{"formula": "Nb2P5", "sg": "Pnma, No. 62", "case": "(001) facet, outermost layer P, subsurface P, 2 Nb and P", "xc": "r²SCAN", "surface relaxation Δz of the outer P atoms (relative to the slab center, outward positive) [Å]": -0.15}
{"formula": "CsBi2Br7", "sg": "P-1", "case": "(010) surface, ending in Br over Br and Cs", "xc": "r²SCAN+rVV10", "surface relaxation Δz of the outer Br atoms (relative to the slab center, outward positive) [Å]": -0.03}